compound; space group; system; method; remark; energy of H2O's fragments side by side in r2SCAN [eV]
Th2As3S; P21/m; (001) surface; r²SCAN; on (001), O next to Th, H to As; -0.77
Ti2GeSi3; C2; (130) surface; r²SCAN; on the TiGeSi side of (130), O next to Ti, H to Si; -1.62
Na2Ni3Ge5; Ibam; (010) surface; r²SCAN; on (010), O next to Ge and Na, H to Ge and Ni; -0.82
(001) Ba3CaSn2RuO10 surface; #2; -; r²SCAN; on (001), O next to Ba and Ca, H to O; -1.47